DFT results

HSE06 predicts that K5BaTaP4 (Cc) has a calculated energy gap of 1.90 eV.

derived from HSE06, and from the study of doping limits (r2SCAN, against HSE06's band edges) predicts that CuSbS (Pnma, #62) has an energy span from the hole-doping limit to the electron-doping limit of 1.49 eV.

r2SCAN predicts that the (011) surface of VW (Cmmm) has a specific surface energy of 3.61 J m-2.

r2SCAN+rVV10 gives Ga3Pt8La3 (20-1) (C2/m, #12) a specific surface energy of 1.40 J m-2.

HSE06 predicts that MgBeTe2 (I-42d) has a calculated minimum direct energy gap of 2.90 eV.

r2SCAN predicts that a neutral In vacancy defect in InCdAgS3 (Cm, #8) (remark: unsure) has a total magnetic moment change ΔM upon vacancy formation of 0.00 Bohr magnetons.

r2SCAN gives PdMnAs (F-43m, #216) a magnetic moment per atom of 1.39 μB per atom.

r2SCAN, against HSE06's band edges predicts that a Mn-on-Y substitution in alpha-Y2Si2O7 (P-1, #2) has a donor ionisation energy (EC − ED) of 5.48 eV, an acceptor level above the VBM of 2.47 eV and a deepest defect level measured from the nearest band edge of 2.47 eV.